Calculated properties

Nb [Im-3m] by HISS → near-Fermi-level density of states (DOS, window half-width ≈ 0.4 eV) 1.195 states/eV per atom
La-Pd-In compound LaPd<sub>8</sub>In<sub>2</sub> [P-1], nickel on the palladium site (site 4 of 4), 1/24 substitution by GGA-PBEsol → near-Fermi-level density of states (DOS, window half-width ≈ 0.4 eV) 0.467 states/eV per atom
L12 PdCu<sub>3</sub>, indium on the palladium site, 1/8 substitution by GGA-PBEsol (remark: doubtful) → near-Fermi-level density of states (DOS, window half-width ≈ 0.4 eV) 0.296 states/eV per atom
HfTiAsP [P6<sub>3</sub>mc], selenium on the phosphorus site, 1/8 substitution by r²SCAN → near-Fermi-level density of states (DOS, window half-width ≈ 0.4 eV) 0.350 states/eV per atom
Fe-Pt-Pd compound Fe<sub>7</sub>Pt<sub>6</sub>Pd [P4/mmm] by MVS → near-Fermi-level density of states (DOS, window half-width ≈ 0.4 eV) 0.623 states/eV per atom, degree of spin polarisation around E<sub>F</sub> -57.94 %, largest single-site spin moment (m<sub>max</sub>) 3.227 μ_B
yttrium aluminum germanide YAlGe [I4/mmm], hafnium on the yttrium site, 1/10 substitution by HISS → near-Fermi-level density of states (DOS, window half-width ≈ 0.4 eV) 0.331 states/eV per atom
C15 ThOs<sub>2</sub> by vdW-DF-cx → near-Fermi-level density of states (DOS, window half-width ≈ 0.4 eV) 0.977 states/eV per atom
RuAl6Si2 [P31m] by OFR2 → near-Fermi-level density of states (DOS, window half-width ≈ 0.4 eV) 0.301 states/eV per atom
Ba-Sr-Al-Sn compound Ba<sub>3</sub>Sr<sub>2</sub>Al<sub>5</sub>Sn [P-6m2] by r2SCAN+SOC (remark: doubtful) → near-Fermi-level density of states (DOS, window half-width ≈ 0.4 eV) 0.382 states/eV per atom
radium strontium palladium oxide RaSr<sub>2</sub>PdO<sub>5</sub> [Immm] by N12 → near-Fermi-level density of states (DOS, window half-width ≈ 0.4 eV) 0.522 states/eV per atom
Mg-Y-Cu compound MgYCu<sub>2</sub> [Fm-3m] by GGA-PBEsol → near-Fermi-level density of states (DOS, window half-width ≈ 0.4 eV) 0.647 states/eV per atom
AuSbTe2 [Cmmm], neutral Sb-on-Te antisite, 32-atom cell by HSE → near-Fermi-level density of states (DOS, window half-width ≈ 0.4 eV) 0.399 states/eV per atom
Ti-Co-Al compound TiCo<sub>2</sub>Al<sub>2</sub> [I4/mmm], neutral missing aluminum atom, 25 atoms/cell by GGA-PBEsol → near-Fermi-level density of states (DOS, window half-width ≈ 0.4 eV) 0.969 states/eV per atom, degree of spin polarisation around E<sub>F</sub> -27.05 %, net μ<sub>spin</sub> per cell 12.97 μ_B, largest single-site spin moment (m<sub>max</sub>) 1.389 μ_B
V-Rh-Ga compound VRh<sub>2</sub>Ga [P4/mmm], neutral vanadium-on-gallium antisite, 32 atoms/cell by r²SCAN → near-Fermi-level density of states (DOS, window half-width ≈ 0.4 eV) 0.671 states/eV per atom
Mg-V-Co compound MgVCo<sub>2</sub> [P4/mmm] by GGA-PBEsol → near-Fermi-level density of states (DOS, window half-width ≈ 0.4 eV) 0.910 states/eV per atom, degree of spin polarisation around E<sub>F</sub> 12.00 %, largest single-site spin moment (m<sub>max</sub>) 0.486 μ_B
Ti-W-Ru-Co compound TiWRu<sub>3</sub>Co<sub>3</sub> [P4mm], neutral missing titanium atom, 32 atoms/cell by r2SCAN+rVV10 → near-Fermi-level density of states (DOS, window half-width ≈ 0.4 eV) 1.111 states/eV per atom